DFT results

compound; system; functional; remark; result
Co(0001) (clean surface); "surface Co atom (bonded to 9 Co, and to As of the adsorbate; level with the adsorbate-free surface's top heavy atom; one of 2 alike) beside reacted AsH3 (split into As (on Co) and 3 × H (on Co)), coverage 1.19 per nm²"; PBEsol ΔSCF on r2SCAN+rVV10 geometries; "its lab check passed, but had no case like this; its calibration, in a metal, may not carry over; other products may be lower; about the mean of a spin-split line"; Co 2p3/2 BE (vs. EF, one-point calibration to experiment) 778.26 eV
Si-terminated bare CoSi2(111) surface (outermost trilayer Si-Co-Si); "surface Co atom (bonded to H and 7 Si; 0.5 Å below the adsorbate-free surface's top heavy atom; one of 2 alike) beside reacted trisilylamine (split into H7NSi3 (on Co and Si), H (on Co) and H (on Co and Si)), coverage 0.91 per nm²"; RPBE ΔSCF on r2SCAN+rVV10 geometries; "its lab check passed, but had no case like this; its calibration, in a metal, may not carry over; other products may be lower"; Co 2p3/2 BE (vs. EF, one-point calibration to experiment) 778.58 eV
bare Rh(111); "Co atom (in C10H10Co2O4; bonded to 4 C and H, and to 2 Rh of the surface) of reacted dicobalt hexacarbonyl tert-butylacetylene (split into C10H10Co2O4 (on Rh) and 2 × CO (on Rh)), coverage 1.01 per nm²"; PBEsol ΔSCF on r2SCAN+rVV10 geometries; "its lab check passed, but had no case like this; its calibration, in a metal, may not carry over; other products may be lower; less sure for a transition metal in a compound"; Co 2p3/2 BE (vs. EF, one-point calibration to experiment) 778.93 eV
gaseous dicobalt octacarbonyl (Co2(CO)8); "Co atom (bonded to 5 C and Co; one of 2 alike), isolated molecule"; RPBE ΔSCF on r2SCAN+rVV10 geometries; "its calibration, in a metal, may not carry over; less sure for a transition metal in a compound"; Co 2p3/2 BE (vs. E_vac, one-point calibration to experiment) 787.12 eV